Calculated properties

With r2SCAN meta-GGA, we obtain for the 107° (3 1 -7)/(-1 -5 7) asymmetric grain boundary in C54-TiSi2 (axis convention a < b < c) (remark: not checked against measurements) a grain boundary formation energy of 1.34 J m-2. Calculations on Y–Gd co-doped polar o-phase Hf0.5Zr0.5O2 (Pca2_1) with Y on 3.12% and Gd on 3.12% of cation sites, compensated by vacancies on 1.56% of O sites (mechanically free, single SQS configuration Hf15Zr15YGdO63, uniform polarization flip, spacer layers turn polar and polar layers turn into spacers) with r2SCAN meta-GGA (remark: the same calculation in r2SCAN+rVV10 missed its lab check; real films switch at far lower fields) yield an intrinsic coercive field from the maximum slope of the switching path, forward of 10.7 MV/cm and an intrinsic coercive field for backward switching, from the steepest slope of the energy path of 8.3 MV/cm.